Simulation summary

Compound	Symmetry	Functional	Result
tin(IV) oxide (SnO2)	#87	r2SCAN meta-GGA	n-type DOS effective mass 0.32 m_e; N_c at 300 K 4.5e+18 per cm³; ΔE to next CB 2.87 eV; hole effective mass 14 m_e; hole density-of-states effective mass 14 m_e; valence band effective density of states N_v at 300 K 1.3e+21 per cm³
ZrTe3O8	Ia-3	r2SCAN meta-GGA	n-type DOS effective mass 2.0 m_e; N_c at 300 K 7.3e+19 per cm³; ΔE to next CB 0.00 eV; hole effective mass 9.8 m_e; hole density-of-states effective mass 12 m_e; valence band effective density of states N_v at 300 K 9.8e+20 per cm³
MnVP2O10H2	#2	r²SCAN+U	n-type DOS effective mass 1.7 m_e; N_c at 300 K 5.3e+19 per cm³; spacing of the two lowest conduction bands in the spin channel of the CBM 0.05 eV; separation between E_c↑ and E_c↓ 0.89 eV; hole effective mass 3.8 m_e; hole density-of-states effective mass 3.3 m_e
Sn4MnTe5	#79	r²SCAN+rVV10	n-type DOS effective mass 0.41 m_e; N_c at 300 K 6.7e+18 per cm³; spacing of the two lowest conduction bands in the spin channel of the CBM 0.23 eV; hole effective mass 0.12 m_e; hole density-of-states effective mass 0.80 m_e; valence band effective density of states N_v at 300 K 1.8e+19 per cm³
RhZnAgF6	#163	r2SCAN meta-GGA	n-type DOS effective mass 15 m_e; N_c at 300 K 1.4e+21 per cm³; ΔE to next CB 0.00 eV; hole effective mass 4.3 m_e; hole density-of-states effective mass 7.6 m_e; valence band effective density of states N_v at 300 K 5.3e+20 per cm³
Tl2AgScCl6	I4/m	r²SCAN+rVV10	n-type DOS effective mass 4.9 m_e; N_c at 300 K 2.8e+20 per cm³; ΔE to next CB 0.00 eV; hole effective mass 2.2 m_e; hole density-of-states effective mass 7.7 m_e; valence band effective density of states N_v at 300 K 5.3e+20 per cm³
MnCaOSe	#62	r2SCAN meta-GGA	n-type DOS effective mass 0.50 m_e; N_c at 300 K 8.8e+18 per cm³; spacing of the two lowest conduction bands in the spin channel of the CBM 0.04 eV; hole effective mass 3.4 m_e; hole density-of-states effective mass 6.0 m_e; valence band effective density of states N_v at 300 K 3.6e+20 per cm³
C8H9NO9Zn	#2	r²SCAN+rVV10	n-type DOS effective mass 10 m_e; N_c at 300 K 8.2e+20 per cm³; ΔE to next CB 0.02 eV; hole effective mass 12 m_e; hole density-of-states effective mass 13 m_e; valence band effective density of states N_v at 300 K 1.1e+21 per cm³